Computed values

- ThOTe (space group P4/nmm): r2SCAN density 8.52 g cm⁻³, ΔE vs. competing phases -92 meV atom⁻¹, E_coh 6.58 eV/atom; vs observed: density = 9.72 g/cm³ (PbFCl type, X-ray density, X-ray diffraction)
- LiOH (space group P4/nmm): r2SCAN+D4 density 1.54 g cm⁻³, ΔE vs. competing phases 5 meV atom⁻¹; vs observed: density = 1.45 g/cm³ (298 K)
- CrSeBr (space group I4_1md): r2SCAN+rVV10 density 5.09 g cm⁻³, ΔE vs. competing phases 7 meV atom⁻¹, E_coh 3.59 eV/atom
- Th2Te (space group P6_3/mmc): r2SCAN density 9.52 g cm⁻³, ΔE vs. competing phases 218 meV atom⁻¹, E_coh 5.33 eV/atom, DOS at E_F 0.73 per eV per atom